Calculated properties

N_O defect in amorphous InGaZnO4 with a low mass density of 4.75 g cm⁻³, original O-site coordination: 1 Ga + 2 In at 1.84, 2.04 and 2.11 Å, respectively by HSE06 (remark: a learned potential made the glass; not checked against measurements, and a related check on crystals missed; a single hole may be bound too weakly; one site in one model) => donor ionization energy (+1/0) 1.58 eV, E_CBM - E(0/-1) 0.70 eV, E(+1/0) - E_VBM 0.94 eV, acceptor ionization energy (0/-1) 1.82 eV